Calculated properties

monoclinic HfO2 (space group P21/c), In on Hf's site next to Nb on Hf's site, charge +1, spin 1/2, about C1 symmetry, nucleus: Nb with 7 O at 1.88 to 2.26 Å, part of the defect, 3.75 Å from the atom with the most spin by PBEsol on HSE06 geometries (remark: not checked against measurements) -> quadrupole coupling eQVzz/h of ⁹³Nb -51.6 MHz
Mg on Zr's site in amorphous Ru50Zr50, mean over sites by r²SCAN (remark: not checked against measurements; a learned potential made the glass; only 1 site gave a value; sites were chosen for an easy hop of the host's atom) -> binding energy to a neighbouring Zr vacancy (positive if they attract) 0.02 eV, barrier to hop into a neighbouring Zr vacancy 0.22 eV
TiO2/SiO2 superlattice (anatase structure, (100) orientation), 2 and 1 cation planes in turn, stress-free, space group P1, the ideal anatase cell's axes by GGA-PBEsol (remark: not checked against measurements) -> mean polar displacement of Ti along a 0.010 Å, mean polar displacement of Ti along b 0.018 Å, mean polar displacement of Ti along c 0.005 Å, ionic polarization from formal charges 14.7 μC/cm²
clean Si0.5Ge0.5(100) p(2×2) with asymmetric dimers, etch step (*Ge)2(*SiF)GeF → (*Ge)2GeF2 + *Si (F moving from its neighbour; once the site has reacted with 1 F2), supercell cross-section 1.22 nm² by r2SCAN+rVV10 (remark: not checked against measurements; one random arrangement of the alloy) -> reaction energy 2.39 eV, reaction energy (to the product, at the best site found) 2.33 eV
MgO, gallium substituting for magnesium neighboring scandium substituting for magnesium, charge -1, spin 1/2, about C2v symmetry, nucleus: Mg with 6 O at 2.09 to 2.16 Å, 2.88 Å from the atom with the most spin, mean of 4 alike by DD-PBE0 on HSE06 geometries (remark: the isotropic part lacks core polarization) -> isotropic ²⁵Mg hyperfine coupling a -0.96 MHz, axial ²⁵Mg hyperfine coupling b (A∥ = a + 2b) -0.42 MHz
Ti5Si3 (space group P63/mcm), in the Mn5Si3 structure by r²SCAN -> lattice constant a 7.446 Å, lattice constant c 5.111 Å; vs measured: a = 7.475, c = 5.162 Å (D8_8)
ZrSiO4 (space group I41/amd), C on Zr's site by DD-RSH-CAM -> transition level above valence band (+1/0) 2.25 eV, transition level below conduction band (+1/0) 5.75 eV, transition level above valence band (0/-1) 5.05 eV, transition level below conduction band (0/-1) 2.95 eV, transition level above valence band (-1/-2) 5.65 eV, transition level below conduction band (-1/-2) 2.35 eV
Ir substituting for one Cu atom at a depth of 1.2 Å in Cu(110) by rev-vdW-DF2 (remark: this method missed its lab check on pure metals) -> substitution energy (Ir taken from solid Ir, Cu returned to solid Cu) 0.33 eV, segregation energy (from the like site 3.7 Å deep, negative if this site is favored) 0.10 eV